amorphous InGaZnO4, O atom (bonded to 1 In and 3 Zn; 2.60 Å from the defect) at an O vacancy holding one H (charge -1; as H on metal; the missing O was bonded to 2 In and 2 Zn; nearest metals Zn at 1.6 Å, Zn at 2.2 Å, In at 2.3 Å, In at 2.6 Å and Zn at 3.1 Å) by r²SCAN (remark: such values missed their lab check; a learned potential made the glass; it may ionize in a larger cell; metals trap two of the electrons, and in HSE06 such forms are almost never as stable as charge +1; includes a lasting rearrangement of the glass) → quadrupole coupling C_Q of ¹⁷O 1.50 MHz, field-gradient asymmetry η 0.54